When a Zn atom (neighbours O at 1.93, 1.99 and 2.09 Å; H at 1.68 Å; nearest metal Ga at 3.09 Å; 1.68 Å from the defect) at interstitial H (charge -1; as H on metal; nearest metals Zn at 1.7 Å, Ga at 1.7 Å, Zn at 2.7 Å, Ga at 3.2 Å and Ga at 3.2 Å) in amorphous InGaZnO4 is calculated with LAK ΔSCF on r²SCAN geometries (remark: not checked against measurements; a learned potential made the glass; usually not the lowest form at this charge; without the cell's charged background, about 0.2 eV higher per unit of positive charge), the core-level Zn 2p binding-energy shift (relative to its element's mean in the defect-free film) is -0.05 eV.